First-principles data

compound & symmetry & functional & N_4d(E$_F$) of Y in states/(eV·Y atom) & N_5s(E$_F$) of Te in states/(eV·Te atom) & N_5p(E$_F$) of Te in states/(eV·Te atom) & N_4p(E$_F$) of Se in states/(eV·Se atom) \\
\hline
ordered YTe$_{0.25}$Se$_{0.75}$ & P6$_3$/mmc & r²SCAN+rVV10 & 0.64 & 0.006 & 0.048 & 0.047 \\